{"compound": "Zr-Mn-Fe compound Zr2MnFe", "space_group": "P4/mmm", "method": "r²SCAN", "(ρλ)_max (worst transport axis) [×10⁻¹⁶ Ω m²]": 9.90, "transport spin polarisation [%]": 25}
{"compound": "Fe8Ge2B3", "space_group": "Pmmn", "method": "r²SCAN", "(ρλ)_max (worst transport axis) [×10⁻¹⁶ Ω m²]": 26.8, "transport spin polarisation [%]": 58}
{"compound": "barium iridium tin antimonide (BaIr2SnSb)", "space_group": "P21/m", "method": "r²SCAN", "(ρλ)_max (worst transport axis) [×10⁻¹⁶ Ω m²]": 39.9}
{"compound": "Ag-Zn-Al compound Ag6Zn3Al2", "space_group": "R-3m", "method": "r²SCAN", "(ρλ)_max (worst transport axis) [×10⁻¹⁶ Ω m²]": 12.5}